Computed values

| Crystal | Space group | Case | Method | min. Eg^dir (G0W0, r2SCAN start) [eV] | Lowest direct bandgap relative to the fundamental bandgap (one-shot GW from r2SCAN) [eV] |
|---|---|---|---|---|---|
| ScB3O6 | C2 | start: r²SCAN | G0W0@r2SCAN | 8.45 | 0.29 |